First-principles data

Within PET-OMat-S (machine-learned potential), Co2Ti2GeSi (P-6) is found to have a formation energy per atom of -0.69 eV/atom.
BaWGe (P4/nmm) was studied in DFT-PBE, where its formation energy per atom equals -0.13 eV/atom.
Ga5InY2 (I4/mmm) was studied in DFT-PBE, where its formation energy per atom equals -0.49 eV/atom.
InB2N3 (P-6m2) was studied in PBEsol+D3 (remark: doubtful: it includes the strain energy of another functional's geometry), where its formation energy per atom equals 0.03 eV/atom.